An O atom (bonded to 1 In and 3 Zn at 1.97 to 2.07 Å) in amorphous In-Zn-O with In:Zn = 1:3 (defect-free, melt-quenched sample 7) was studied in r2SCAN (remark: such values missed their lab check; a learned potential made the glass), where its C_Q (e²qQ/h) of ¹⁷O equals -3.35 MHz and its η_Q equals 0.45.

Within r2SCAN, an O atom (bonded to 1 Ga and 3 Zn; 3.01 Å from the defect) at an O vacancy holding one H (charge +1; as H on metal; the missing O was bonded to 1 Ga and 3 Zn; nearest metals Ga at 1.8 Å, Zn at 2.0 Å, Zn at 2.5 Å, Zn at 2.7 Å and Ga at 3.2 Å) in amorphous Ga-Zn-O with Ga:Zn = 1:5 (remark: such values missed their lab check; a learned potential made the glass) is found to have a C_Q (e²qQ/h) of ¹⁷O of 3.83 MHz and a η_Q of 0.22.